compound  space group  case  method  remark  result
GaN (gallium nitride)  -  Al_Ga-Be_Ga complex, charge 0, Cs symmetry, atom: the defect's Be, with 3 N as neighbours  r²SCAN  -  Einstein frequency along the stiffest axis (all other atoms fixed) 640 cm-1; Einstein wavenumber along the intermediate principal axis (all other atoms fixed) 634 cm-1; lowest principal Einstein frequency of the atom with the rest of the lattice held fixed 368 cm-1
ordered Hf₀.₅Zr₀.₅O₂  No. 7  F_O, polar orthorhombic phase, Hf and Zr in alternate (001) planes, charge 0, at a 3-fold site of O, C1 symmetry, atom: the defect's F, with 2 Zr, 1 Hf and 3 O as neighbours  HSE06 at r2SCAN's lattice  -  Einstein frequency along the stiffest axis (all other atoms fixed) 412 cm-1
4H-SiC  -  F_C-V_C complex, 4H polytype, charge +2, C1 symmetry, atom: the defect's F, with 2 Si as neighbours  PBEsol at r2SCAN's lattice  -  ω_E (stiffest axis, all other atoms clamped, 96-site cell, 1 k-point) 283 cm-1
cubic Y₂O₃  -  Al_Y-Oᵢ complex, charge -2, C1 symmetry, atom: the defect's O, with 1 Al, 3 Y and 6 O as neighbours  r²SCAN  -  Einstein frequency along the stiffest axis (all other atoms fixed) 680 cm-1; Einstein wavenumber along the intermediate principal axis (all other atoms fixed) 516 cm-1; lowest principal Einstein frequency of the atom with the rest of the lattice held fixed 483 cm-1
wurtzite AlN  P63mc  O on N's site next to a vacancy of Al, charge 0, Cs symmetry, atom: the defect's O, with 3 Al as neighbours  HSE06 at r2SCAN's lattice  the ground state's spin is unsure  Einstein frequency along the stiffest axis (all other atoms fixed) 613 cm-1